{"compound": "the gas-phase dissociative ionization e⁻ + POCl → PCl + O⁺ + 2 e⁻", "method": "PBE0-D3(BJ)//ωB97X-D3(BJ)", "remark": "not checked against measurements", "thermochemical threshold energy at 0 K [eV]": 20.10}
{"compound": "the gas-phase dissociative ionization e⁻ + AgCl(CNMe) → Ag(CNMe)⁺ + Cl + 2 e⁻", "system": "CNMe: methyl isocyanide", "method": "B2GP-PLYP-D3(BJ)//ωB97X-D3(BJ)", "remark": "not checked against measurements", "thermochemical threshold energy at 0 K [eV]": 9.94}
{"compound": "the gas-phase ion-pair formation e⁻ + In(SH)2 → In(SH)⁺ + SH⁻ + e⁻", "method": "r2SCAN-D4//ωB97X-D3(BJ)", "remark": "not checked against measurements", "thermochemical threshold energy at 0 K [eV]": 7.80}
{"compound": "reaction PtCl2(CO)2(g) + e⁻ → PtCl(CO)2⁺(g) + Cl⁻(g) + e⁻", "method": "B2GP-PLYP-D3(BJ)//ωB97X-D3(BJ)", "remark": "not checked against measurements", "thermochemical threshold energy at 0 K [eV]": 8.28}
{"compound": "the gas-phase ion-pair formation e⁻ + CrO(OH) → Cr(OH)⁺ + O⁻ + e⁻", "method": "ωB97M-V//ωB97X-D3(BJ)", "remark": "not checked against measurements; unsure, as CCSD(T) disagrees", "thermochemical threshold energy at 0 K [eV]": 11.11}
{"compound": "O⁺ fragment ion production via e⁻ + COCl2 → CCl2 + O⁺ + 2e⁻ in the gas phase", "method": "CCSD(T)//ωB97X-D3(BJ)", "remark": "not checked against measurements", "thermochemical threshold energy at 0 K [eV]": 20.60}
{"compound": "gas-phase negative ion formation via e⁻ + HNiPr2 → NiPr2 + H⁻", "system": "parent molecule: diisopropylamine", "method": "r2SCAN-D4//ωB97X-D3(BJ)", "remark": "not checked against measurements", "thermochemical threshold energy at 0 K [eV]": 3.05}
{"compound": "gas-phase dissociative ionization e⁻ + VO(OiPr)2 → V(OiPr)2⁺ + O + 2 e⁻", "method": "PBE0-D3(BJ)//ωB97X-D3(BJ)", "remark": "not checked against measurements", "thermochemical threshold energy at 0 K [eV]": 12.60}
{"compound": "the gas-phase dissociative ionization e⁻ + Se(NHMe)2 → Se(NHMe) + NHMe⁺ (rearranged) + 2 e⁻", "method": "ωB97M-V//ωB97X-D3(BJ)", "remark": "not checked against measurements", "thermochemical threshold energy at 0 K [eV]": 8.02}
{"compound": "gas-phase dissociative electron attachment e⁻ + AcOtBu → OtBu + CH3CO⁻", "system": "parent molecule: tert-butyl acetate", "method": "B2GP-PLYP-D3(BJ)//ωB97X-D3(BJ)", "remark": "not checked against measurements", "thermochemical threshold energy at 0 K [eV]": 3.87}
{"compound": "reaction FSO3H(g) + e⁻ → SO2(OH)⁺(g) + F⁻(g) + e⁻", "system": "parent molecule: fluorosulfonic acid", "method": "ωB97M-V//ωB97X-D3(BJ)", "remark": "not checked against measurements", "thermochemical threshold energy at 0 K [eV]": 10.77}
{"compound": "gas-phase reaction e + SiH2(NiPr2) → SiH2 + NiPr2⁺ + 2e with rearrangement of the cation", "method": "ωB97M-V//ωB97X-D3(BJ)", "remark": "not checked against measurements", "thermochemical threshold energy at 0 K [eV]": 7.90}
{"compound": "the gas-phase dissociative ionization e⁻ + TiMeCl → TiMe⁺ + Cl + 2 e⁻", "method": "B2GP-PLYP-D3(BJ)//ωB97X-D3(BJ)", "remark": "not checked against measurements", "thermochemical threshold energy at 0 K [eV]": 11.29}
{"compound": "the gas-phase ion-pair formation e⁻ + P(tBu)Cl2 → PCl2⁻ + tBu⁺ + e⁻", "method": "CCSD(T)//ωB97X-D3(BJ)", "remark": "not checked against measurements", "thermochemical threshold energy at 0 K [eV]": 8.02}
{"compound": "EI fragmentation BiO + e⁻ → O⁺ + Bi + 2e⁻ in the gas phase", "method": "ωB97M-V//ωB97X-D3(BJ)", "remark": "not checked against measurements", "thermochemical threshold energy at 0 K [eV]": 17.31}
{"compound": "gas-phase DEA channel HfF4(C2H4) + e⁻ → HfF4⁻ + C2H4", "method": "PBE0-D3(BJ)//ωB97X-D3(BJ)", "remark": "not checked against measurements", "thermochemical threshold energy at 0 K [eV]": -0.08}
{"compound": "gas-phase dissociative ionization e⁻ + ZrCl3(NEtMe) → ZrCl3 + NEtMe⁺ (rearranged) + 2 e⁻", "method": "B2GP-PLYP-D3(BJ)//ωB97X-D3(BJ)", "remark": "not checked against measurements", "thermochemical threshold energy at 0 K [eV]": 9.20}
{"compound": "dissociative electron capture by gaseous TaFCl2 to give TaCl2⁻ and atomic fluorine", "method": "ωB97M-V//ωB97X-D3(BJ)", "remark": "not checked against measurements; a ground state's spin is unsure; spin-contaminated", "thermochemical threshold energy at 0 K [eV]": 4.86}
{"compound": "the gas-phase ion-pair formation e⁻ + SiBr2 → SiBr⁺ + Br⁻ + e⁻", "method": "CCSD(T)//ωB97X-D3(BJ)", "remark": "not checked against measurements", "thermochemical threshold energy at 0 K [eV]": 7.63}
{"compound": "H⁺ fragment ion production via e⁻ + TeHF → TeF + H⁺ + 2e⁻ in the gas phase", "method": "PBE0-D3(BJ)//ωB97X-D3(BJ)", "remark": "not checked against measurements", "thermochemical threshold energy at 0 K [eV]": 16.20}
{"compound": "gas-phase dissociative electron attachment e⁻ + SbH2(SMe) → SbH2⁻ + SMe", "method": "PBE0-D3(BJ)//ωB97X-D3(BJ)", "remark": "not checked against measurements", "thermochemical threshold energy at 0 K [eV]": 1.05}
{"compound": "gas-phase DEA channel AsH2(NH2) + e⁻ → AsH2⁻ + NH2", "method": "PBE0-D3(BJ)//ωB97X-D3(BJ)", "remark": "not checked against measurements", "thermochemical threshold energy at 0 K [eV]": 1.47}
{"compound": "the gas-phase dissociative ionization e⁻ + SnMe(OH) → Sn(OH) + CH3⁺ + 2 e⁻", "method": "ωB97M-V//ωB97X-D3(BJ)", "remark": "not checked against measurements", "thermochemical threshold energy at 0 K [eV]": 12.20}
{"compound": "the gas-phase dissociative ionization e⁻ + YCl3(OMe2) → YCl2(OMe2) + Cl⁺ + 2 e⁻", "method": "PBE0-D3(BJ)//ωB97X-D3(BJ)", "remark": "not checked against measurements", "thermochemical threshold energy at 0 K [eV]": 18.53}
{"compound": "gas-phase dissociative electron attachment e⁻ + SnMe2(SiH3) → SnMe(SiH3)⁻ + CH3", "method": "ωB97M-V//ωB97X-D3(BJ)", "remark": "not checked against measurements", "thermochemical threshold energy at 0 K [eV]": 0.47}
{"compound": "gas-phase dissociative electron attachment e⁻ + Mn(allyl)2 → Mn(allyl)⁻ + allyl", "method": "ωB97M-V//ωB97X-D3(BJ)", "remark": "not checked against measurements; a ground state's spin is unsure", "thermochemical threshold energy at 0 K [eV]": 1.39}
{"compound": "gas-phase dissociative ionization e⁻ + MeCpH → C5H5 (SMILES [C]1=CC=CC1) + CH3⁺ + 2 e⁻", "system": "parent molecule: 1-methylcyclopentadiene", "method": "PBE0-D3(BJ)//ωB97X-D3(BJ)", "thermochemical threshold energy at 0 K [eV]": 14.53}
{"compound": "the gas-phase dissociative electron attachment e⁻ + LaCl3(OMe2) → LaCl2(OMe2)⁻ + Cl", "method": "ωB97M-V//ωB97X-D3(BJ)", "remark": "not checked against measurements", "thermochemical threshold energy at 0 K [eV]": 4.99}
{"compound": "the gas-phase dissociative ionization e⁻ + W(iPr)Cl5 → W(iPr)Cl4 + Cl⁺ + 2 e⁻", "method": "r2SCAN-D4//ωB97X-D3(BJ)", "remark": "not checked against measurements", "thermochemical threshold energy at 0 K [eV]": 15.19}
{"compound": "gas-phase dissociative electron attachment e⁻ + Mg(OH)(OEt) → Mg(OH) + OEt⁻", "method": "B2GP-PLYP-D3(BJ)//ωB97X-D3(BJ)", "remark": "not checked against measurements", "thermochemical threshold energy at 0 K [eV]": 2.43}
{"compound": "the gas-phase dissociative electron attachment e⁻ + BiH2 → BiH + H⁻", "method": "B2GP-PLYP-D3(BJ)//ωB97X-D3(BJ)", "remark": "not checked against measurements", "thermochemical threshold energy at 0 K [eV]": 1.55}
{"compound": "e + ScCl2(SH) → SH + ScCl2+ + 2e (dissociative ionization, gas phase)", "method": "ωB97M-V//ωB97X-D3(BJ)", "remark": "not checked against measurements", "thermochemical threshold energy at 0 K [eV]": 11.04}